We ran DFT (r2SCAN) on a V_Pd (q = 0) center (next to 3 Au and 9 Pd) in monoclinic ZrPd₆Au₂ (space group C2/m) (supercell size: 36 atoms) and found that its density of states within about 0.4 eV of the Fermi level is 0.501 states/eV per atom.
We ran hybrid DFT (HSE06) on a Na_Al center in cubic Ta₃Al₂C (space group P4₁32) (1 out of 8) (remark: doubtful: it includes the strain energy of another functional's geometry) and found that its substitution energy is 3.46 eV.
When an atomically thin sheet of chromium selenide bromide is calculated with DFT (r2SCAN), the largest spin moment on one atom is 3.039 μB.
We ran DFT (r2SCAN) on a V_Hg (q = 0) center in tetragonal CdHg₂S₃ (space group I4̄m2) (supercell size: 30 atoms) (remark: doubtful: the moment doesn't fit the electron count, so bands are partly filled on this k-mesh) and found that its net spin moment of the cell is 0.862 μB and its largest spin moment on one atom is 0.076 μB.
When a V_Ta (q = 0) center (site 3 of 4) in trigonal TiTa₄NbC₆ (space group P3m1) (48-atom supercell, elemental reference states) is calculated with DFT-PBEsol, the formation energy is 4.43 eV.
When tetragonal HfAuAg(100) surface (space group P4/nmm) (slab thickness = 10.3 Å) is calculated with DFT (r2SCAN), the mean distance to the nearest neighbour is 2.801 Å, the distance between the film's outermost nuclei is 8.739 Å and the shortest distance between two atoms is 2.745 Å.
We ran hybrid DFT (HSE06) on monoclinic SrScAgTe₃(010) surface (space group P2₁/m) (slab thickness = 8.5 Å) and found that its ionization potential is 5.38 eV.
We ran AM05 on orthorhombic TaVFe₂P₂ (space group Pmn2₁) (remark: doubtful: it includes the strain energy of another functional's geometry) and found that its energy of mixing from VFeP and TaFeP in the Pnma structure is 6.905 meV/atom.